When a Ca-on-K substitution (Ca(K)) in AlAg2KF6 (R-3) (site fraction 1/4) is calculated with PET-OMat-S (machine-learned potential), the substitution energy E_sub is -1.93 eV. We ran HSE06 on a (100)-oriented surface of Al2InAs2Sb (I-4m2) (film thickness 4.2 Å) and found that its ionization energy is 5.51 eV. We ran PBEsol on a (11-20)-oriented surface of SrHSBr (P63mc) (film thickness 9.3 Å) and found that its ionization energy is 6.09 eV. We ran HSE06 on Ag2Cu2Al3 (R3m) and found that its electronic DOS in a window of about ±0.4 eV centered on the Fermi energy is 0.223 states/eV per atom. When the (101) surface of Sc5Zn4Al (P4/mmm) (13.0 Å film) is calculated with r2SCAN+rVV10, the WF is 3.71 eV. When a neutral Sc vacancy defect (Vac(Sc)) in Al2Sc6N (Fm-3m) (relative to the pure elements, supercell of 36 atoms) is calculated with HSE06 (remark: doubtful: it includes the strain energy of another functional's geometry), the E_f is 1.63 eV. When a (001)-oriented surface of NiPt2 (I4/mmm) (film thickness 16.5 Å) is calculated with rVV10, the net magnetic moment μ is 0.55 μB/atom. We ran r2SCAN+D3(BJ)-ATM on a (010)-oriented surface of Al2CuAu6 (Fmmm) (film thickness 11.2 Å) and found that its surface energy γ is 0.99 J/m2. We ran optB88-vdW on a nanosheet of MoFeO4Cl (P4/nmm) (1 ML) (remark: not the ground state) and found that its largest local spin magnetic moment μ_spin is 3.829 μB. We ran HSE06 on a Sb-on-Si substitution (Sb(Si)) in gadolinium pyrosilicate (C2/m) (site fraction 1/6) (remark: doubtful) and found that its calculated max. energy gap near EF is 2.283 eV. We ran r2SCAN on ordered W0.5Mo0.5Ru3 (P-3m1) and found that its electronic DOS in a window of about ±0.4 eV centered on the Fermi energy is 0.954 states/eV per atom. We ran r2SCAN on a Hf-on-Ti substitution (Hf(Ti)) (6-fold site) in η-carbide-type Cu2Ti4O (site fraction 1/16) and found that its substitution energy E_sub is 0.37 eV. We ran HSE06 on Cu substituting for Si (6-fold site) in Zr2Ni12Si7 (P-3) (1 in 14) (remark: doubtful: the average over energy may be far from the value at the Fermi level itself, and can even change the other way) and found that its electronic DOS in a window of about ±0.4 eV centered on the Fermi energy is 0.268 states/eV per atom. We ran HISS on the (100) surface of CaPbO3 (Pnma) (5.9 Å film) and found that its electron affinity χ is 4.25 eV. We ran r2SCAN on Fe12B5Si (Immm) and found that its a-axis lattice constant is 6.551 Å, its length of lattice vector b is 6.831 Å and its unit-cell parameter c is 7.775 Å. We ran r2SCAN+SOC on a (110)-oriented surface of Al4PdY5 (P4/mmm) (film thickness 7.5 Å) (remark: doubtful: it includes the strain energy of another functional's geometry) and found that its surface energy γ is 1.24 J/m2. When a neutral Ge vacancy defect (Va(Ge)) in VTiGe (I4/mmm) (30-atom supercell) is calculated with r2SCAN-L, the electronic DOS in a window of about ±0.4 eV centered on the Fermi energy is 0.738 states/eV per atom. When Te on a lattice site (Te(At)) in a sheet of astatine (site fraction 1/32) is calculated with sX-LDA, the total spin magnetic moment of the cell is 1 μB and the largest local spin magnetic moment μ_spin is 0.609 μB. When a nanosheet of ordered In0.25Ga0.75Se0.75S0.25 is calculated with HSE06, the electron affinity χ is 3.78 eV. We ran PBEsol on a (11-20)-oriented surface of CrRbSe2 (R3m) (film thickness 5.7 Å) and found that its electron affinity χ is 3.07 eV. We ran r2SCAN on a Fe-on-Pt substitution (Fe(Pt)) (site 2 of 2) in PdPt3Co4 (P4/mmm) (16.7% Fe substitution) and found that its a-axis lattice constant is 2.667 Å, its unit-cell parameter c is 14.76 Å, its average bond length at the dopant site (12 nearest neighbors) is 2.616 Å and its relative change in volume per atom is -1.409 %. We ran HSE06 on MgPt8 (I4/mmm) and found that its electronic DOS in a window of about ±0.4 eV centered on the Fermi energy is 0.727 states/eV per atom. We ran mBEEF on a (0001)-oriented surface of Al4Ir3 (R-3m) (film thickness 13.5 Å) (remark: doubtful: it includes the strain energy of another functional's geometry) and found that its surface energy γ is 1.75 J/m2. When a neutral Ni self-interstitial (Ni(i)) in NiHf6Se2 (P31m) (27-atom supercell) is calculated with r2SCAN, the electronic DOS in a window of about ±0.4 eV centered on the Fermi energy is 0.598 states/eV per atom. We ran HSE06 on a neutral B-on-N antisite in Mg3BN3 (P63/m) (28-atom cell) and found that its mean outward relaxation of the nearest neighbours around the defect is 0.131 Å and its maximum host-atom displacement is 0.185 Å. We ran r2SCAN on a Mo-on-Mn substitution (Mo(Mn)) in Al9Mn3Si (P63/mmc) (site fraction 1/6) (remark: doubtful: the moment doesn't fit the electron count, so bands are partly filled on this k-mesh) and found that its total spin magnetic moment of the cell is 9.273 μB and its largest local spin magnetic moment μ_spin is 2.155 μB. When a (100)-oriented surface of ordered CdS0.8Te0.2 (I-4m2) (film thickness 8.5 Å) is calculated with HSE06, the electron affinity χ is 3.92 eV. We ran LDA+U on the (11-20) surface of LiCrSe2 (P-3m1) (10.9 Å film) and found that its net magnetic moment μ is 0.75 μB/atom. We ran HSE06+D3(BJ) on a neutral Li interstitial in ZrTi2Sn2S10 (P3m1) (45-atom cell) (remark: doubtful) and found that its calculated max. energy gap near EF is 1.105 eV. We ran MACE-MPA-0 (machine-learned potential) on Hg2CdPbSe4 (I-42m) and found that its volume is 33.4 Å3/atom. We ran LDA on a (0001)-oriented surface of Ni3Mg (P63/mmc) (film thickness 4.1 Å) (remark: doubtful) and found that its net magnetic moment μ is 0.37 μB/atom. We ran r2SCAN on a (11-20)-oriented surface of Ca3SeC3 (P-6m2) (film thickness 4.0 Å) and found that its electron affinity χ is 1.84 eV.